According to r²SCAN + SOC, elemental silicon (space group C2/m) has a bandgap (r2SCAN, SOC included) of 0.42 eV. In the lab, Si (diamond, Fd-3m) shows a band gap of 1.17 eV.

At the r²SCAN + SOC level, ZnNbO3F (space group C2/m) shows a bandgap (r2SCAN, SOC included) of 4.15 eV.

At the r²SCAN + SOC level, MnBC5O5Cl2 (space group Fdd2) shows a bandgap (r2SCAN, SOC included) of 4.00 eV.

At the r²SCAN + SOC level, BiInO3 (space group Pnma) shows a bandgap (r2SCAN, SOC included) of 2.72 eV.

According to r²SCAN + SOC, Na3La5Cl18 (space group P-6) has a bandgap (r2SCAN, SOC included) of 4.28 eV.

At the r²SCAN + SOC level, Tl4ScCl7 (space group C2/m) shows a bandgap (r2SCAN, SOC included) of 2.83 eV.

According to r²SCAN + SOC, LaYCu2O2Se2 (space group P4mm) has a bandgap (r2SCAN, SOC included) of 1.66 eV.

At the r²SCAN + SOC level, zinc monoxide (space group R3m) shows a bandgap (r2SCAN, SOC included) of 1.15 eV. Measurements on ZnO (phase not stated) find a band gap of 3.2 eV (probably optical gap).

According to r²SCAN + SOC, C14H13NOS (space group P2_1) has a bandgap (r2SCAN, SOC included) of 3.41 eV.

At the r²SCAN + SOC level, AgZn2AlSe4 (space group I-42m) shows a bandgap (r2SCAN, SOC included) of 1.60 eV.

According to r²SCAN + SOC, KNi2Se3 (space group R-3m) has a bandgap (r2SCAN, SOC included) of 0.46 eV.

According to r²SCAN + SOC, CaSiTeO6 (space group P312) has a bandgap (r2SCAN, SOC included) of 4.29 eV.

According to r²SCAN + SOC, Zr2TiO6 (space group P4_2/mnm) has a bandgap (r2SCAN, SOC included) of 2.99 eV.

According to r²SCAN + SOC, C16H12O5Zn (space group P2/c) has a bandgap (r2SCAN, SOC included) of 2.08 eV.

At the r²SCAN + SOC level, C15H15MnN4O5 (space group P-1) shows a bandgap (r2SCAN, SOC included) of 3.46 eV.

At the r²SCAN + SOC level, CaY4Si3O13 (space group P6_3) shows a bandgap (r2SCAN, SOC included) of 5.49 eV.

At the r²SCAN + SOC level, C10H15ClN4OSZn (space group P-1) shows a bandgap (r2SCAN, SOC included) of 2.08 eV.

At the r²SCAN + SOC level, Ca3AlAs3 (space group Cmce) shows a bandgap (r2SCAN, SOC included) of 1.25 eV.

At the r²SCAN + SOC level, Li6NClF2 (space group C2/m) shows a bandgap (r2SCAN, SOC included) of 2.33 eV.

At the r²SCAN + SOC level, Rb2LiSb (space group Cmcm) shows a bandgap (r2SCAN, SOC included) of 1.20 eV.

According to r²SCAN + SOC, LiBa2AsO (space group P2_1/m) has a bandgap (r2SCAN, SOC included) of 1.21 eV.

At the r²SCAN + SOC level, yavapaiite-type SrGe(PO4)2 (space group C2/m) shows a bandgap (r2SCAN, SOC included) of 5.27 eV.

According to r²SCAN + SOC, K2TlPaSe4 (space group P2/m) has a bandgap (r2SCAN, SOC included) of 0.61 eV.

At the r²SCAN + SOC level, LiAg3HfS4 (space group P-43m) shows a bandgap (r2SCAN, SOC included) of 1.78 eV.